Calculated properties

isolated slab with 3 metal-atom layers built from bulk ferroelectric Pca21 HfO₂ in the (001) orientation, polar axis [001], coverage of 2 H₂O per 26 Å² on each face, with 1 H⁺ per 26 Å² shifted from the positive face to the negative face; HSE06 on r2SCAN+rVV10 geometries (remark: not checked against measurements; sensitive to the arrangement of H); vacuum level of the positively polarized surface relative to the negatively polarized surface: 0.54 eV; ionisation potential shift relative to the clean slab (measured from the bulk valence band maximum, averaged over the two faces): -1.80 eV
isolated slab with 4 metal-atom layers built from bulk ferroelectric Pca21 ZrO₂ in the (111) orientation, polar axis [001], coverage of 4 H₂O per 46 Å² on each face, with 1 H⁺ per 46 Å² shifted from the positive face to the negative face; r2SCAN on r2SCAN+rVV10 geometries (remark: not checked against measurements; some molecules are loosely bound and turn easily; sensitive to the arrangement of H); vacuum level of the positively polarized surface relative to the negatively polarized surface: 0.79 eV
isolated slab with 8 metal-atom layers built from bulk ferroelectric Pca21 Hf₀.₅Zr₀.₅O₂ in the (101) orientation, polarized along c, alternating planes of hafnium and zirconium, F⁻ attached to the positive face and fluorine substituted for oxygen on the negative face, 2 of each per 37 Å²; r2SCAN+rVV10 (remark: not checked against measurements; it may have no barrier to the lower form; only metastable); vacuum level of the positively polarized surface relative to the negatively polarized surface: -1.15 eV; ionisation potential shift relative to the clean slab (measured from the bulk valence band maximum, averaged over the two faces): 0.06 eV